DFT results

AcVO4 in P21/c, #14, temperature: 600
functional: r2SCAN meta-GGA
lattice thermal conductivity along [001] at 600 K obtained by solving the BTE with r2SCAN force constants: 1.65 W/(m K)

La2MgHfO6 in P21/c, temperature: 600
functional: r2SCAN meta-GGA
lattice thermal conductivity along [001] at 600 K obtained by solving the BTE with r2SCAN force constants: 2.36 W/(m K)